Task: estimate the HSE06 hybrid DFT result for a Si atom (bonded to 1 H at 1.48 Å, 2 Si at 2.35 Å and 1 Ge at 2.39 Å; bonded to the added H; 1.6 Å into the Si0.75Ge0.25 from the Si0.75Ge0.25/SiO2 interface at the channel's upper face) at a Si vacancy with added 2 H (charge -1; spin moment 1 μB; 2.5 Å into the Si0.75Ge0.25 from the Si0.75Ge0.25/SiO2 interface at the channel's upper face) in a stack of HfO₂/SiO₂/Si₀.₇₅Ge₀.₂₅(001) (channel strained to Si) (remark: one small model of the interface; the alloy is an ordered stand-in).
Answer: net charge on Si from ground-state IAO population analysis -0.06 e

Task: estimate the HSE06 hybrid DFT result for a Si atom (bonded to 1 O at 1.67 Å, 1 N at 1.71 Å and 2 Si at 2.34 Å; bonded to the added N; 1.2 Å into the Si from the interface) at a regular Si-Si bond with added NH (charge 0; 0.8 Å into the Si from the interface) in a stack of nitrided SiO2 on Si(001) (remark: one small model of the interface).
Answer: net charge on Si from ground-state IAO population analysis 0.95 e

Q: What does HSE06 hybrid DFT give for a Si atom (bonded to 3 O at 1.61 to 1.65 Å and 1 S at 2.13 Å; bonded to the added S; 0.2 Å into the amorphous SiO2 from the interface) at an O vacancy with added S (charge 0; 0.7 Å into the amorphous InGaZnO4 from the interface) in a stack of a-SiO₂/a-InGaZnO₄ stack (remark: one small model of the interface)?
A: The net charge on Si from ground-state IAO population analysis is 1.56 e.

Task: estimate the HSE06 hybrid DFT result for a Si atom (bonded to 4 O at 1.53 to 1.78 Å; 2.6 Å from the defect's centre; 3.3 Å into the amorphous SiO2 from the interface) at an O vacancy (charge +2; 3.0 Å into the amorphous SiO2 from the interface) in a stack of o-Hf₀.₅Zr₀.₅O₂(100) on a-SiO₂ (remark: one small model of the interface; the alloy is an ordered stand-in).
Answer: net charge on Si from ground-state IAO population analysis 1.86 e